Computed values

We ran HSE06 on CsInSiF6 [F-43m, #216] and found that its computed E_gap is 5.9 eV.
We ran r²SCAN with spin-orbit coupling on CuGaSbI [R3m] and found that its ΔE_valley (VBM, r2SCAN) is 0.000 meV.
When KOCN [P-3m1] is calculated with r2SCAN, the net magnetic moment μ is 0.0 Bohr magnetons per atom.
When TiMo3 [Fm-3m, #225] is calculated with r2SCAN, the average volume per atom is 16 Å³/atom.
When TaPb [P4/mmm, #123] is calculated with r²SCAN+rVV10, the net magnetic moment μ is 0.0 Bohr magnetons per atom.
We ran r2SCAN on Ag2Os3O9 [Im-3, #204] and found that its max. atomic moment is 0.58 μB, its magnetic polarization J is 0.06 T, its magnitude of the spin polarisation P at the Fermi energy is 14 % and its FM stabilisation energy against the most favourable competing order is -23 meV per magnetic atom.
We ran DD-r²SCANH with spin-orbit coupling on CBTS (BaCu2SnS4) [P3121, #152] and found that its bandgap difference (lowest direct − fundamental, DD-r2SCANH) is 0.01 eV.
We ran r2SCAN on Li4HfTe4 [P2/m] (remark: without LO-TO splitting) and found that its highest-frequency Γ mode without LO–TO splitting is 377 cm-1.